Calculated properties

## intermetallic ScTiCo<sub>2</sub>, slab model of the (110) surface, thickness ~8 Å, Lu replacing the outermost Sc atoms
HSE06 results
computed band gap E<sub>g</sub>: 0.00 eV

## SrI2 (Pbca), (010) surface, 22.7 Å film
TM results
computed band gap E<sub>g</sub>: 3.78 eV

## Pt5NiGe3 (Amm2)
PBEsol results
computed band gap E<sub>g</sub>: 0.00 eV

## Ca<sub>3</sub>W<sub>2</sub>N<sub>6</sub> (calcium tungsten nitride) (I4/mmm)
HISS+SOC results
computed band gap E<sub>g</sub>: 0.00 eV

## TiSi<sub>2</sub>C<sub>3</sub>(010) surface (Imm2), 9.6 Å slab
HSE03 results
computed band gap E<sub>g</sub>: 0.78 eV

## ordered AlP<sub>0.25</sub>Sb<sub>0.75</sub> (Cm)
HSE06 results
computed band gap E<sub>g</sub>: 0.92 eV

## Nb<sub>4</sub>VC<sub>5</sub> (niobium vanadium carbide) (C2/m), (110) surface plane, 8.8 Å slab
r²SCAN+SOC results
computed band gap E<sub>g</sub>: 0.00 eV

## MgAgCl<sub>3</sub> (magnesium silver chloride) (P-31m), (10-10) surface plane, 17.0 Å slab
PBEsol results
computed band gap E<sub>g</sub>: 3.03 eV